Simulation summary

Se_i^0 in PdNi5Se8 (I-4m2, no. 119) (28-atom host supercell, chemical potentials taken from the elemental phases) was studied in optPBE-vdW (remark: doubtful: it includes the strain energy of another functional's geometry), where its formation energy equals 2.36 eV. Within r2SCAN+D3(BJ)-ATM, V_H^0 in RbGaBiH (P3m1, no. 156) (36-atom host supercell, chemical potentials taken from the elemental phases) is found to have a formation energy of 0.74 eV.